Simulation summary

Formula, Space group, System, Theory, Remark, Result
Ge₅Te₄Se, C2/m, n-type carriers, r2SCAN with spin–orbit coupling, "The undoped crystal's own electrons and holes change the coefficient by 10 μV/K or more up to 10¹⁸ per cm³ at 300 K, up to 10¹⁹ at 600 K and up to 10²⁰ at 900 K, and the second set's often at heavier doping and lower temperature too. Those values, of which some even have their sign reversed, hang on the gap, and on giving electrons and holes the same relaxation time. r2SCAN usually makes a gap too narrow. HSE06 gives these bands a gap of 0.27 eV", 300 K Seebeck coefficient when doped to 1e+19 carriers per cubic centimeter -240 μV/K; 300 K Seebeck coefficient when doped to 1e+21 carriers per cubic centimeter -63 μV/K
Hf₃TiO₈, I4̄2m, "Nb on the Hf site, site 4d at 0 0.5 0.25", r2SCAN with HSE06 band edges, further charges may be stable, zero-phonon transition energy for hole capture by the q = 0 defect 4.06 eV